Computed values

## BaMgGe (P4/nmm)
vdW-DF3-opt1 results
remark: doubtful: it includes the strain energy of another functional's geometry
energy of formation: -0.60 eV/atom

## Na2CdCl2Br2 (I4/mmm)
WC results
energy of formation: -1.40 eV/atom